Calculated properties

compound	space group	system	functional	computed band gap [eV]	experiment
HfZr2TiO8	Amm2	-	PBEsol	2.80	-
ordered AlP0.6As0.4	I-4m2	-	HSE06	2.16	-
ZnGeO3	R3c	on the lattice of ZnSnO3	LDA+U	0.56	-
Li6SbBi	R-3m	+0.5% biaxial strain in the (0001) plane	SCAN	0.73	-
ordered PtNiGe0.5Si0.5	Cm	-	r2SCAN+rVV10	0.00	-
NiMnSb	I-4m2	on the lattice of CuMnSb	PBEsol	0.00	unstrained NiMnSb (C1_b half-Heusler, F-43m): band gap 0 eV (metallic, no gap)
ZrP2S6	Fdd2	-	HSE06@PBE	3.19	-
SrTiO3	Imma	-	PBEsol	1.87	SrTiO3 (cubic perovskite, Pm-3m): band gap 3.2 eV